reactant complex of the gas-phase oxidative addition Ir(Me-amd)(CO)2 + N2H4 → Ir(Me-amd)(NH2)2(CO)2, singlet; Me-amd: N,N'-dimethylacetamidinate by r²SCAN-D4//ωB97X-D3(BJ) (remark: not checked against measurements) → enthalpy at 298 K relative to the separated reactants -26.3 kJ/mol
intermediate of the gas-phase reaction Ru(C2H5)Cp(CO)2 + Si(OH)(OSiH3)3 → Ru(C2H5)(OH)(CO)2 + Si(OSiH3)3(cyclo[CHCHCHCHCH]), singlet, with both the old and the new bonds; second reactant: a molecular model of a lone silanol; surface modeled: silica by PW6B95-D3(BJ)//ωB97X-D3(BJ) (remark: not checked against measurements) → enthalpy at 298 K relative to the separated reactants 122.7 kJ/mol
reactant-side complex (gas-phase insertion, Ta(CH3)3Cl2 + SiCl2 → Ta(SiCl2CH3)(CH3)2Cl2), singlet state by ωB97M-V//ωB97X-D3(BJ) (remark: not checked against measurements) → enthalpy at 298 K relative to the separated reactants -15.2 kJ/mol
intermediate of the gas-phase silylation Rh(Me-amd)(CO)2 + Si2H6 → Rh(SiH3)(CO)2 + SiH3N(C(CH3)(NCH3))(CH3), singlet, whose only reacting bonds are the old Rh-N and the new Rh-Si; Me-amd: N,N'-dimethylacetamidinate by PBE0-D3(BJ)//ωB97X-D3(BJ) (remark: not checked against measurements) → enthalpy at 298 K relative to the separated reactants -57.2 kJ/mol
the reactant complex of the gas-phase protolysis MoOCl4 + CH3SH → MoO(CH3S)Cl3 + HCl, singlet by r²SCAN-D4//ωB97X-D3(BJ) (remark: not checked against measurements) → enthalpy at 298 K relative to the separated reactants -47.7 kJ/mol
product complex of the gas-phase abstraction Co(tmeda)Cl2 + OH → Co(CH3N(CH2)CH2CH2N(CH3)CH3)Cl2 + H2O, triplet; tmeda: tetramethylethylenediamine by r²SCAN-D4//ωB97X-D3(BJ) (remark: not checked against measurements; spin-contaminated) → enthalpy at 298 K relative to the separated reactants -215.2 kJ/mol
pre-reactive complex for gas-phase ligand exchange between PtCl2(CO)2 and Al(C2H5)3 to form Pt(C2H5)Cl(CO)2 and Al(C2H5)2Cl, singlet state by PBE0-D3(BJ)//ωB97X-D3(BJ) (remark: not checked against measurements) → enthalpy at 298 K relative to the separated reactants -53.2 kJ/mol
the product complex of the gas-phase ligand exchange AlHCl2 + AlH3 → AlH2Cl + AlH2Cl, singlet by PW6B95-D3(BJ)//ωB97X-D3(BJ) (remark: not checked against measurements) → enthalpy at 298 K relative to the separated reactants -130.8 kJ/mol